When ordered CsYS$_{1.5}$Te$_{0.5}$ (space group #156) is calculated with PET-OMAD-S (machine-learned potential), the B$_{0}$ is 40 GPa.
When ordered Mg$_{0.25}$Cd$_{0.25}$Zn$_{0.5}$Te (space group #160) is calculated with PET-OMat-S (machine-learned potential), the B$_{0}$ is 37 GPa.
When CaFeIrP$_{2}$ (space group #119) is calculated with PET-OMat-S (machine-learned potential), the B$_{0}$ is 91 GPa.
We ran SevenNet-0 (machine-learned potential) on La3AgAl3Ge2 (space group P-62m) and found that its B$_{0}$ is 58 GPa.
We ran PET-OMAD-S (machine-learned potential) on Lu$_{2}$Rh$_{5}$B$_{4}$ (space group #69) and found that its B$_{0}$ is 184 GPa.
We ran EAM (force field) on Ti$_{3}$TaMo$_{8}$ (space group #71) and found that its B$_{0}$ is 211 GPa.
When Ca4Ag2AuBi (space group R-3m) is calculated with HSE06, the B$_{0}$ is 38 GPa.
We ran MACE-MPA-0 (machine-learned potential) on CsInVCl6 (space group P312) (remark: not the ground state) and found that its B$_{0}$ is 14 GPa.
We ran PET-MAD-S 1.6+D3(BJ) (machine-learned potential) on RhPoBr (space group C2/m) and found that its B$_{0}$ is 37 GPa.
We ran PBEsol on fluorite-type magnesium difluoride and found that its B$_{0}$ is 114 GPa. In the lab, MgF2 (rutile, P42/mnm) shows a bulk modulus of 99.6 GPa (isothermal, converted from adiabatic, ultrasonic).
We ran PBEsol on Ir5Rh3 (space group P4/mmm) and found that its B$_{0}$ is 354 GPa.
We ran BEEF-vdW on Ge$_{5}$C$_{3}$ (space group #121) and found that its B$_{0}$ is 118 GPa.
When ordered Hf$_{0.75}$Zr$_{0.25}$Fe (space group #123) is calculated with MACE-MPA-0 (machine-learned potential), the B$_{0}$ is 144 GPa.
When Pd$_{4}$Au$_{3}$In$_{2}$ (space group #12) is calculated with PBEsol, the B$_{0}$ is 165 GPa.
When ordered K$_{0.5}$Rb$_{0.5}$Co$_{2}$Se$_{2}$ (space group #65) is calculated with MACE-MPA-0 (machine-learned potential), the B$_{0}$ is 34 GPa.
We ran PET-OMat-S (machine-learned potential) on RbSc5Te4Se4 (space group Cm) and found that its B$_{0}$ is 33 GPa.
When Sr$_{2}$Ru$_{3}$O$_{8}$ (space group #12) is calculated with MACE-MPA-0 (machine-learned potential), the B$_{0}$ is 94 GPa.
When Mg$_{4}$RhNi (space group #97) is calculated with MACE-MPA-0 (machine-learned potential), the B$_{0}$ is 58 GPa.
We ran SG4 on RbGaBiH (space group #156) and found that its B$_{0}$ is 23 GPa.
When Hf$_{3}$TaS$_{2}$Te$_{3}$Se$_{3}$ (space group #6) is calculated with r2SCAN+D3(BJ), the B$_{0}$ is 31 GPa.
We ran PET-OMAD-S (machine-learned potential) on CuAg$_{3}$Ge$_{2}$S$_{6}$ (space group #1) and found that its B$_{0}$ is 65 GPa.
When IrRh$_{2}$Co$_{3}$Ni$_{2}$ (space group #12) is calculated with MACE-MPA-0 (machine-learned potential), the B$_{0}$ is 235 GPa.
We ran EAM (force field) on TiMo$_{3}$W$_{2}$PtAl (space group #6) and found that its B$_{0}$ is 242 GPa.
We ran BEEF-vdW on Zr$_{4}$C$_{2}$NO (space group #65) and found that its B$_{0}$ is 220 GPa.
We ran PBEsol on HfTaIr$_{6}$ (space group #225) and found that its B$_{0}$ is 336 GPa.
We ran PBEsol on In$_{3}$NPSb (space group #8) and found that its B$_{0}$ is 62 GPa.
We ran PBEsol on HfRuCoAl (space group Imm2) and found that its B$_{0}$ is 204 GPa.
When TlCuF$_{3}$ (space group #140) is calculated with SevenNet-l3i5 (machine-learned potential), the B$_{0}$ is 36 GPa.
We ran HSE06 on ScNi$_{2}$Ag (space group #123) and found that its B$_{0}$ is 133 GPa.
When Ba6Sr2Mg (space group Cm) is calculated with PET-MAD-S 1.6 (machine-learned potential), the B$_{0}$ is 9 GPa.
When ordered ZnSi$_{0.25}$Ge$_{0.75}$O$_{3}$ (space group #2) is calculated with MACE-MPA-0 (machine-learned potential), the B$_{0}$ is 199 GPa.
When K$_{2}$AcBiTe$_{4}$ (space group #10) is calculated with PBEsol, the B$_{0}$ is 26 GPa.